Zr5Nb2 (I4/mmm); r²SCAN; σ_abs/V for a small spherical nanoparticle in water at λ = 400–700 nm: 16 μm²/μm³; σ_abs/V for a small spherical nanoparticle in water at λ = 700–1350 nm: 4.2 μm²/μm³
C32H26N2O2S4 (P-1); r2SCAN+rVV10; n(N 2p) per atom summed over filled states: 3.0; centroid of the occupied N 2p PDOS (E_VBM = 0): -6.77 eV; n(S 3p) per atom summed over filled states: 4.0; centroid of the occupied S 3p PDOS (E_VBM = 0): -3.31 eV
MnY2Na3S6 (C2/m); r²SCAN; E_hull: 53 meV/atom; cohesive energy: 4.46 eV/atom; crystallographic density D_x: 3.20 g/cc
Ga6Fe2Hf3 (Pmmn); r²SCAN; minimum Fe–Ga interatomic distance: 2.48 Å; nearest-neighbour Ga–Ga distance: 2.54 Å; minimum Hf–Ga interatomic distance: 2.71 Å